With optB88-vdW//rev-vdW-DF2, we obtain for splitting of CH2CH* into co-products CH2* and CH* on the (10-11) face of ruthenium (remark: the same calculation in rev-vdW-DF2 missed its lab check) an Ea from the adsorbed reactant of 0.76 eV. With r2SCAN+rVV10//rev-vdW-DF2, we obtain for splitting of CHOH* into co-products CH* and OH* on the (321) face of molybdenum (remark: the same calculation in rev-vdW-DF2 missed its lab check) an Ea from the adsorbed reactant of 0.16 eV. Calculations on *AlHCl2 → *AlCl2 + *H over Rh(111) with optB88-vdW//rev-vdW-DF2 (remark: the same calculation in rev-vdW-DF2 missed its lab check) yield an Ea from the adsorbed reactant of 0.03 eV and a transition-state level on the energy profile, with the gas-phase reactant as zero of -2.77 eV. Calculations on the reaction TiCpCl3* → TiCpCl2* + Cl* on Si-terminated C54-TiSi2(111) with optB88-vdW//rev-vdW-DF2 (remark: the same calculation in rev-vdW-DF2 missed its lab check) yield an Ea from the adsorbed reactant of 0.53 eV and a transition-state level on the energy profile, with the gas-phase reactant as zero of -0.19 eV. Calculations on *HN(CH3)2 → *CH3NHCH2 + *H over Ir(111) with optB88-vdW//rev-vdW-DF2 (remark: the same calculation in rev-vdW-DF2 missed its lab check) yield an Ea from the adsorbed reactant of 0.88 eV and a transition-state level on the energy profile, with the gas-phase reactant as zero of -0.70 eV. Calculations on the reaction AlCpCl2* → AlCpCl* + Cl* on Al/Rh-terminated RhAl(110) with optB88-vdW//rev-vdW-DF2 (remark: the same calculation in rev-vdW-DF2 missed its lab check) yield an Ea from the adsorbed reactant of 0.26 eV and a transition-state level on the energy profile, with the gas-phase reactant as zero of -2.27 eV. With r2SCAN+rVV10//rev-vdW-DF2, we obtain for the decomposition of surface-bound SiH3SiHSiH3 to surface-bound SiH3SiH and SiH3 on silicon-terminated TaSi2(10-12) (remark: the same calculation in rev-vdW-DF2 missed its lab check; an adsorbate has partly split; the saddle has no imaginary mode on a rigid slab; the saddle is mainly another motion than the bond's breaking; further bonds break past the saddle) an Ea from the adsorbed reactant of 0.27 eV.